formula & space group & method & result \\
\hline
tetragonal YAgSe2 & No. 113 & r²SCAN & Eg (r2SCAN, no SOC) 1.36 eV \\
monoclinic Fr3NbF7 & No. 8 & r²SCAN shifted to the HSE06 gap & theoretical absorption onset energy minus bandgap 5.18 eV; photon energy at which the direct absorption coefficient reaches 10 μm⁻¹ 7.82 eV; optical absorption coefficient for vertical transitions at a wavelength of 589 nm 0.00 per μm; ideal solar cell efficiency η (thickness L = 0.5 μm, direct absorption) 0.9 % \\
trigonal MgAu2ZnAl & No. 156 & r²SCAN & imaginary dielectric function ε2 (interband only) at 3 eV 18; imaginary dielectric function ε2 (interband only) at 5 eV 3.9 \\
PrTi2Al20 & Fd-3m & r²SCAN & elastic constant C11 165 GPa; elastic constant C12 57.7 GPa; elastic constant C44 71.9 GPa \\